When the band of the symmetric Ru-C stretch of CH bonded to two C and Ru (one mode per cell) at the reacting site before the step O-Ru(C5H5)* + H2O → O-Ru(OH)* + CpH (earlier: RuCp2 binds at O-H and loses Cp as CpH) on Q³ α-cristobalite SiO2(101) surface (4.9 SiOH nm⁻²) (1.6 nm² per periodic cell) is calculated with r²SCAN+rVV10, the mean length of the bonds involved in the stretch is 2.116 angstrom and the Cartesian force constant of the bonded pair projected onto the bond axis is 8.6 eV/Å².